Simulation summary

DFT (r2SCAN) predicts that ScZrSn (space group P4/nmm) has a volume-normalized absorption cross section of a small nanosphere in water (400–700 nm) of 17 μm²/μm³ and a volume-normalized absorption cross section of a small nanosphere in water (700–1350 nm) of 5.1 μm²/μm³. DFT (r2SCAN) gives the 155Gd Mössbauer spectrum of KGdBeF6 (space group P21/m) a Gd IS (vs. SmPd3 source) of 0.61 mm/s, a quadrupole coupling eQV_zz at the Gd site of 4.03 mm/s, a principal component of the electric field gradient at the gadolinium site of 9.15 ×10²¹ V/m² and an EFG asymmetry parameter η at the Gd site of 0.63.